Simulation summary

Rb3TlCu2Nb2O2Te6 [P21]; r2SCAN; shear modulus 7 GPa; Young's modulus 18 GPa